Ti (space group P6$_3$/mmc), N interstitial migration, along the slowest direction, in the (001) plane by r2SCAN + harmonic transition-state theory (remark: this method missed its lab check on diffusivities) -> base-10 logarithm of the diffusivity D (m²/s) at 100 °C -39.7, base-10 logarithm of the diffusivity D (m²/s) at 400 °C -24.6, base-10 logarithm of the diffusivity D (m²/s) at 800 °C -17.6, effective activation energy of diffusivity, −k$_B$ d(ln D)/d(1/T), at 400 °C 2.50 eV, base-10 logarithm of the Arrhenius prefactor for diffusion in m²/s at 400 °C -5.9
Mo (space group Im-3m), F interstitial migration by r2SCAN + harmonic transition-state theory (remark: not checked against measurements; most of the impurity would be trapped at vacancies, so a measured diffusivity would be lower) -> base-10 logarithm of the diffusivity D (m²/s) at 100 °C -9.6, base-10 logarithm of the diffusivity D (m²/s) at 400 °C -8.5, base-10 logarithm of the diffusivity D (m²/s) at 800 °C -7.9, effective activation energy of diffusivity, −k$_B$ d(ln D)/d(1/T), at 400 °C 0.19 eV, base-10 logarithm of the Arrhenius prefactor for diffusion in m²/s at 400 °C -7.0